Simulation summary

At the HSE06 (relaxed in HSE06) level, interstitial H in amorphous In-W oxide (In:W = 5:1) (165-atom sample no. 4) (remark: a learned potential made the glass; the activation energy is too high, to judge by measurements on In-Ga-Zn oxides) shows a macroscopic migration barrier, highest saddle on the easiest long-range path minus deepest-site energy, q = +1 of 1.34 eV. According to HSE06, H_i in a-InGaSnZnO (In:Ga:Sn:Zn = 2:1:1:2) (145-atom sample no. 3) (remark: a learned potential made the glass; the activation energy is too high, to judge by measurements on In-Ga-Zn oxides) has a macroscopic migration barrier, highest saddle on the easiest long-range path minus deepest-site energy, q = +1 of 1.08 eV.